Simulation summary

Crystal, System, Functional, Remark, net Rh growth per cycle at 300 °C [atoms/nm²]
thermal atomic layer deposition of rhodium from Rh(cod)Cp and H₂ on the Rh(211) surface, "doses: 10 Pa for 2 s then 100 Pa for 10 s, with 5 s purges, cod: 1,5-cyclooctadiene", a mean-field microkinetic model on rev-vdW-DF2 (worse than guessing on published processes), "this model missed its lab check; every site acts as a step edge in the model; the precursor already loosens a ligand as it lands; the model has no sink for the precursor's carbon, so any that stays limits growth; self-limited growth, with solid C favoured", 0.83